{"formula": "amorphous Nd0.6Sc0.4O1.5 on 4H-SiC", "xc": "r2SCAN with hybrid band edges", "remark": "a learned potential made the glass; this method failed a lab check: barrier for electrons; 4f levels left out", "conduction-edge offset (Nd0.6Sc0.4O1.5 relative to 4H-SiC) [eV]": 0.08}